{"compound": "low-cristobalite SiO2(101) (single-silanol coverage: 4.9 nm⁻²)", "system": "band of the O-H stretch of OH bonded to Si (one mode per cell) at the reacting site before the step O-SiMe3* + BCl3 → O-BCl2* + SiMe3Cl (earlier: SiMe3(NMe2) binds at O-H and loses NMe2 as HNMe2), 1.6 nm² cell", "method": "rev-vdW-DF2", "mean length of the bonds involved in the stretch [angstrom]": 0.974}